{"formula": "Y5Sc4Rh4", "sg": "I4/m", "xc": "r²SCAN", "mean Bader effective charge QB of Y [e]": 1.33, "mean Bader effective charge QB of Sc [e]": 1.16, "mean Bader effective charge QB of Rh [e]": -2.82}